Simulation summary

| formula | symmetry | functional | remark | relative energy vs. the P42/mnm polymorph [meV atom⁻¹] |
|---|---|---|---|---|
| Ta | Fm-3m | DFT (PBE) | doubtful: it includes the strain energy of another functional's geometry | 242.6 |
| rocksalt beryllium monoxide | - | MACE-MPA-0 (machine-learned potential) | - | 497.2 |